Crystal  Case  Theory  Remark  Total in-plane IR intensity per cell (both components added) [km/mol]
hydroxylated (101) face of α-cristobalite SiO₂ with 4.9 OH nm⁻² present as single silanols  band of the Si-O stretch of OH bonded to Si and Zr (one mode per cell) at the reacting site after the step O-SiMe3* + ZrCl4 → O-ZrCl3* + SiMe3Cl (earlier: SiMe3(NMe2) binds at O-H and loses NMe2 as HNMe2), 1.6 nm² cell  PBEsol  not checked against measurements; the product may have lower forms; less sure, as it couples to atoms that were held; rough, from few k-points  480